First-principles data

At the r²SCAN+rVV10 level, the reaction La-O + HF → La-F + H-O of one molecule with one La-O bond in vitreous LaAlO3 (at one 2.59 Å bond picked as typical, with the attacked La bonded to 7 O, and the leaving O to 1 Al and 3 La at angles of 92°, 99° and 102° to the bond, in the product) (remark: a learned potential made the glass; other bonds change too; the molecule falls apart with no barrier) shows a Bader charge on the attacked La atom of 2.19 e, a Bader charge on the leaving O atom of -1.47 e, a Bader charge on the F atom of the molecule of -0.82 e and a q_Bader(transferred H) of 0.64 e.